Calculated properties

Formula; Symmetry; System; Theory; Remark; Result
CoSi2; Fm-3m; point defect Sc_Co, chemical potentials bounded by the elemental phases or spontaneous vacancy formation, competing compounds not considered; r²SCAN; not checked against measurements; "solution energy of Sc under Co-rich conditions, relative to bulk Sc 2.97 eV; solution energy of Sc under Si-rich conditions, relative to bulk Sc 1.74 eV"
V2N; P-31m; point defect Sb_N, lowest-energy inequivalent site, rich limits bounded by the elemental phases or spontaneous vacancy formation, competing compounds not considered; r²SCAN; not checked against measurements; "solution energy of Sb under V-rich conditions, relative to bulk Sb 5.74 eV; solution energy of Sb under N-rich conditions, relative to bulk Sb 9.03 eV"
Ta2AlC; P63/mmc; vanadium on the aluminum site; r²SCAN; not checked against measurements; heat of solution of vanadium (references: bulk V and bulk Al) 0.98 eV
CoAl; Pm-3m; P trapped at a vacancy of Al, P next to 8 Co and 6 Al, including the vacancy's formation, P taken from PH3 with release of H2, removed Al referred to the pure element; RPBE on rescaled r2SCAN geometries; "not checked against measurements; run without spin, though r2SCAN would give the crystal moments"; "heat of solution without zero-point correction 1.06 eV; ZPE-corrected solution energy (ZPE from r2SCAN) 0.88 eV"
PtAl2; Fm-3m; point defect Zr_Pt; RPBE on r2SCAN geometries; not checked against measurements; heat of solution of zirconium (references: bulk Zr and bulk Pt) 4.21 eV
Mo2C; Pbcn; point defect Zr_Mo, chemical potentials bounded by the elemental phases or spontaneous vacancy formation, competing compounds not considered; optB86b-vdW on r2SCAN geometries; not checked against measurements; "solution energy of Zr under Mo-rich conditions, relative to bulk Zr -0.85 eV; solution energy of Zr under C-rich conditions, relative to bulk Zr -1.13 eV"
TiN; Fm-3m; point defect Nb_Ti; RPBE on r2SCAN geometries; not checked against measurements; heat of solution of niobium (references: bulk Nb and bulk Ti) 1.46 eV
non-crystalline GeS2; -; one CH4 molecule, min.-energy site, 1 cell, d(center–nearest atom) = 3.81 Å in pristine glass, min. contact d(H···S) = 3.12 Å; r2SCAN on r2SCAN+rVV10 geometries; "not checked against measurements; a learned potential made the glass"; solution energy E_sol (gas-phase reference, negative = bound) -0.12 eV
RhAl; Pm-3m; point defect Y_Al, chemical potentials bounded by the elemental phases or spontaneous vacancy formation, competing compounds not considered; r²SCAN; not checked against measurements; "solution energy of Y under Rh-rich conditions, relative to bulk Y -0.45 eV; solution energy of Y under Al-rich conditions, relative to bulk Y 1.33 eV"
IrSi; Pnma; point defect Re_Si; PBEsol on r2SCAN geometries; not checked against measurements; heat of solution of rhenium (references: bulk Re and bulk Si) 3.44 eV
non-crystalline As2Se3; -; one triplet O2 molecule, min.-energy site, 1 cell, d(center–nearest atom) = 2.79 Å in pristine glass, min. contact d(O···As) = 2.81 Å; PBE0-D3(BJ) on r2SCAN+rVV10 geometries; "not checked against measurements; a learned potential made the glass; the search can miss sites where the gas takes an electron or reacts"; solution energy E_sol (gas-phase reference, negative = bound) 0.03 eV
IrO2; P42/mnm; point defect Ca_Ir, chemical potentials bounded by the elemental phases or spontaneous vacancy formation, competing compounds not considered; r²SCAN; not checked against measurements; "solution energy of Ca under Ir-rich conditions, relative to bulk Ca -3.15 eV; solution energy of Ca under O-rich conditions, relative to bulk Ca -6.00 eV"